Calculations on the etch step Br2(g) → Br (on a further Ge) + Br (on the site's own Ge), with the surface's Ge-Ge and Ge-Ge (the named bond) parted, and Ge-H formed (the first reaction of Br2 near the Ge-Ge back bond of (*Ge)3GeH) on H-covered Ge(111) with one adatom bound to each topmost Ge (1.25 nm² surface cell) with rev-vdW-DF2//r2SCAN+rVV10 (remark: r2SCAN+rVV10 missed its lab check on barriers; a lower path may exist; another bond may react more easily) yield an activation barrier (from the adsorbed state) of 0.63 eV, a transition-state energy (relative to the separated reactants) of 0.16 eV, a reverse barrier of 0.82 eV and an overall barrier (largest rise from any state to a later one) of 0.63 eV.